With RPBE ΔSCF on r2SCAN+rVV10 geometries, we obtain for a Si atom (bonded to 3 H and N, and to 2 W of the surface) of intact adsorbed trisilylamine on bare W(110) slab (adsorbed at an areal density of 0.88/nm²) (remark: not checked against measurements; partly dissociated, with a bond stretched by over 18%; at best metastable, as a reacted form is lower) a Si 2p3/2 binding energy plus the adsorbate-free surface's work function, minus the 2p3/2 binding energy of Si bonded to 3 H and N in gaseous SiH₃(NSi₂H₆) of -1.89 eV.

Calculations on the aqueous cleavage of the Si-F bond of Si(OH)3-F by water (helped by HF) (3 further explicit waters, etchant at 1 mol/L, an alternative to the lowest path found, associative path) with LC-ωPBE-D3(BJ)/SMD//B3LYP-D4 (remark: this method missed its lab check) yield a ΔG‡(25 °C, largest rise from reactants or any earlier minimum) of 79.6 kJ mol⁻¹.

Calculations on the reaction [CH3O3S]* + HfCp(NMe2)3 → NMe2* + [CH3O3S]Hf(C5H5)(NMe2)2 (HfCp(NMe2)3 = (cyclopentadienyl)tris(dimethylamido)hafnium) at a full inhibitor layer of methanesulfonic acid (bound by MeSO3H + OH* → CH3SO3* + H2O; 3.4 per nm²), less one molecule per cell, on amorphous SiO2 with 4.1 OH per nm² (1.45 nm² cell, gas at 10 Pa) with transition-state theory on optB88-vdW//r2SCAN+rVV10 (remark: not checked against measurements; one patch of a glass that a learned potential made; the slab has a lower form; with estimated vibrations) yield a lg(k/s⁻¹) for the reaction starting from the adsorbed state, 250 °C of 0.8.

Calculations on the etch step (*Ge)Ge(OH)3 + H2O(g) → *GeH + Ge(OH)4(g) (H2O breaking the last Ge-Ge back bond; once the site has reacted with 2 H2O) on Si0.5Ge0.5(100)-(2×1), with one H on each dimer atom (1.22 nm² cell) with r2SCAN+rVV10 (remark: one random arrangement of the alloy) yield an interatomic Ge-O distance in the activated complex (bond made by the reaction) of 1.96 angstrom, an interatomic Ge-H distance in the activated complex (bond made by the reaction) of 3.05 angstrom, a r(O-H) at the TS, bond broken of 0.99 angstrom, a Ge···Ge separation in the transition state, a bond that is broken of 3.17 angstrom and a lower limit of the imaginary vibrational frequency at the transition state of 36 cm-1.

With ωB97M-V/SMD//B3LYP-D4, we obtain for the hydrolysis of the Si-Si bond in Si(SiH₃)₂(OH)-SiH₃ (a cluster model of silicon) in aqueous solution (microsolvated by 2 additional waters, in pure water, direct adduct-free channel) (remark: this method missed its lab check) a G(reactant complex) − G(separated reactants) at 25 °C of 15.4 kJ mol⁻¹, a Gibbs free energy of the transition state (Si–O formation, Si–Si cleavage and 4 H transfers) relative to the separated reactants at 25 °C of 119.4 kJ mol⁻¹ and a product-complex free energy at 25 °C, referenced to the free reactants of -73.6 kJ mol⁻¹.

Calculations on reacted MeSO3H (split into CH3O3S (with no bond to the surface) and H (on O)) on α-Al₂O₃ (0001) (hydroxylated, bridging OH: 15.3 nm⁻²) (adsorbed at an areal density of 0.73/nm²) with r2SCAN on r2SCAN+rVV10 geometries (remark: other products may be lower) yield a vacuum level with the adsorbate relative to that of the adsorbate-free surface of 0.36 eV.

With ωB97M-V//ωB97X-D3(BJ), we obtain for the gas-phase ion-pair formation e⁻ + HfCp2Br → HfCpBr⁺ + Cp⁻ + e⁻ (remark: not checked against measurements) a thermochemical threshold at 0 K of 9.31 eV.

Calculations on SF₄ on an otherwise clean Co(0001) surface (undissociated, 1.19 molecules/nm²) with r2SCAN+rVV10 (remark: at best metastable, as a reacted form is lower in r2SCAN+rVV10) yield a distortion energy of the surface on adsorption of 0.07 eV, an adsorbate distortion energy of 0.66 eV, an E_int between the deformed adsorbate and surface of -1.70 eV, an Ec^nl contribution to E_ads of -0.38 eV, a zero-point vibrational energy difference upon adsorption of -0.02 eV and a highest-frequency harmonic mode of the adsorbate of 681 cm-1.

Calculations on scission of surface-bound CH₂C into surface-bound CH₂ and a carbon adatom on the Si termination of Mo₅Si₃(110) with rev-vdW-DF2 (remark: the barrier may be too low, as DFT didn't follow the whole path) yield a transition-state C–C bond length for the bond being broken of 2.20 angstrom, an absolute value of the transition-state imaginary frequency, frozen slab of 212 cm-1, a net QTAIM charge on the adsorbate in the transition state of -2.04 e and a ZPE correction to the forward barrier of -0.07 eV.

With DFT (r2SCAN), we obtain for a Ga atom (neighbours O at 1.84, 1.88, 1.90, 2.09 and 2.10 Å; nearest metal Zn at 3.04 Å; 4.66 Å from the defect) at an O vacancy holding one H (charge 0; as H on metal; the missing O was bonded to 1 In and 2 Ga; nearest metals Ga at 1.6 Å, Ga at 1.9 Å, In at 2.5 Å, Zn at 3.3 Å and In at 3.5 Å) in amorphous In-Ga-Zn-O (In:Ga:Zn = 1:3:2) (remark: a learned potential made the glass; it may ionize in a larger cell; this form is never the stable one in HSE06) an atomic s spin population ρs in the PAW sphere of 0.005 electrons, an atomic p spin population (PAW sphere) of 0.004 electrons and a d-orbital spin population in the atom's PAW sphere of 0.001 electrons.

With binary-encounter-Bethe (BEB) theory on Hartree-Fock orbitals with an ωB97M-V threshold, we obtain for gaseous Cr(PF3) (name: (trifluorophosphine)chromium) (remark: not checked against measurements; Hartree-Fock's electronic state may differ from DFT's) a total electron impact ionisation cross-section at 50 eV of 8.30 Å², a total electron impact ionisation cross-section at 70 eV of 9.04 Å², a total electron impact ionisation cross-section at 100 eV of 9.21 Å², a total electron impact ionisation cross-section at 200 eV of 8.07 Å², a total electron impact ionisation cross-section at 500 eV of 5.23 Å² and a total electron impact ionisation cross-section at 1000 eV of 3.32 Å².

Calculations on interstitial-type H defect near the boundary of non-crystalline Al₂O₃ on non-crystalline InGaZn₄O₇ (1.5 Å from interface 2 in a-Al₂O₃, bonded to 1 O for q = +1 and to 2 In for q = -1) with hybrid DFT (HSE06) (remark: one site in one model; one charge is only metastable; its depth differs with its charge; this method missed its lab check) yield a (+1/-1) charge transition level above the VBM of amorphous InGaZn₄O₇ of 3.33 eV, a separation between the amorphous InGaZn₄O₇ conduction-band edge and the +1/-1 trap level, EC − Et of -0.86 eV, a (+1/-1) charge transition level above the VBM of amorphous Al₂O₃ of 3.35 eV and a separation between the amorphous Al₂O₃ conduction-band edge and the +1/-1 trap level, EC − Et of 2.09 eV.

Calculations on a free pair of neutral hafnium and platinum atoms (lowest electronic state found, relative to the separated-atom limit) with scalar-relativistic ωB97M-V (remark: not checked against measurements) yield an interaction energy at a separation of 1 Å of 282.6 eV.

Calculations on BuOH adsorbed on bare Ru(0001) (undissociated, 0.99 molecules/nm²) with r2SCAN+rVV10 (remark: this method missed its lab check) yield an adsorption energy, defined as E(adsorbate/surface) − E(surface) − E(free adsorbate) of -1.29 eV.

With harmonic transition-state theory on rev-vdW-DF2, we obtain for the reaction SiCl(CH3)3* → Si(CH3)3* + Cl* on Mo(110) (remark: this method missed its lab check on barriers) a decadic logarithm of the forward rate coefficient in s⁻¹ at 200 °C of 8.4, a decadic logarithm of the forward rate coefficient in s⁻¹ at 300 °C of 9.0, a decadic logarithm of the forward rate coefficient in s⁻¹ at 400 °C of 9.5, a log10 of the reverse reaction rate per site in s⁻¹ at unit coverages and 300 °C of -3.9 and a log₁₀ of the surface reaction probability per collision from the gas phase at 300 °C of -1.3.

Calculations on the reaction PH3(g) → PH2* + H* (dissociative adsorption; PH2 goes to the Ge atom and H to the Sn atom) at the two atoms of one dimer (bare Ge and bare Sn) on H-terminated Ge(001)-(2×1) except at the reaction site (periodic surface cell, 2.56 nm²) with transition-state theory on r2SCAN+rVV10 (remark: this method missed its lab check on barriers) yield a log10 of the rate in s⁻¹ per unoccupied site for gas-phase reactant at 1 Torr crossing the barrier at 300 °C of 2.4, a log10 of the rate in s⁻¹ per unoccupied site for gas-phase reactant at 1 Torr crossing the barrier at 400 °C of 2.4, a log10 of the rate in s⁻¹ per unoccupied site for gas-phase reactant at 1 Torr crossing the barrier at 500 °C of 2.4, a log10 k (s⁻¹) for barrier crossing from the adsorbed state, 300 °C of 4.5, a log10 k (s⁻¹) for barrier crossing from the adsorbed state, 400 °C of 5.6 and a log10 k (s⁻¹) for barrier crossing from the adsorbed state, 500 °C of 6.5.